Computed values

According to MS-PBEl, Si2SnGe (Cc) has a mean atomic volume of 24.1 Å³/atom. According to GGA-PBEsol, BaMgO2 (P4/nmm) has a mean atomic volume of 14.9 Å³/atom.